Computed values

Compound; Space group; Method; Remark; Energy of mixing from ScCo3B2 and ScNi3B2 in the P6/mmm structure [meV/atom]
NiCo₅Sc₂B₄; Cmmm; RPA@r2SCAN; doubtful: the cell and its end members may not have kept one structure; -9.153